Calculated properties

crystal  symmetry  functional  magnetic moment [μB per atom]
La3PuO7  Cmcm  DFT (r2SCAN)  0.00